## ZnHOF (R3m, No. 160), space group Cm before optimization
r2SCAN+D3(BJ)-ATM results
remark: without LO-TO splitting
highest optical phonon frequency at Γ: 3455 cm-1

## Ru5GeSi4 (P4/mmm)
PET-MAD-S 1.6 (machine-learned potential) results
remark: without LO-TO splitting
highest optical phonon frequency at Γ: 440 cm-1

## Cd2HgSeTe2 (Cm, No. 8), sheared by +2.25% between the [001] and [010] axes
PET-OMat-S (machine-learned potential) results
remark: without LO-TO splitting
highest optical phonon frequency at Γ: 162 cm-1

## ScCuSi (P63/mmc), -1.6% biaxial strain in the (0001) plane
PET-MAD-S 1.6 (machine-learned potential) results
remark: without LO-TO splitting
highest optical phonon frequency at Γ: 380 cm-1

## Ga2Al3P3Sb2 (R3m, No. 160), lattice fixed to that of Ga2Al3P3As2
GGA-PBEsol results
remark: without LO-TO splitting
highest optical phonon frequency at Γ: 465 cm-1

## W2Ni4Al3Ge3 (I4/mmm)
r²SCAN results
remark: without LO-TO splitting
highest optical phonon frequency at Γ: 323 cm-1

## intermetallic FeIr2Mg3 (P4/mmm, No. 123)
GGA-PBEsol results
remark: not the ground state; without LO-TO splitting
highest optical phonon frequency at Γ: 358 cm-1

## In2GaAl2N5 (Imm2)
GGA-PBEsol results
remark: without LO-TO splitting
highest optical phonon frequency at Γ: 730 cm-1